Simulation summary

[HSE06 ΔSCF on r2SCAN+rVV10 geometries] dehydrated a-SiO2 (strained, exposed Si sites, 1.4 free OH nm⁻²), C atom (bonded to H and 2 C; C-C 1.36 to 1.44 Å; one of 2 alike) of intact adsorbed MgCp2, θ = 0.69 nm⁻² (remark: not checked against measurements; one small patch, and a learned potential made the glass; the surface is metastable, as it has a lower form; partly dissociated, with a bond stretched by over 18%; at best metastable, as a reacted form is lower): C 1s binding energy shift relative to C bonded to H, 2 C and Mg in gas-phase MgCp2 = 0.78 eV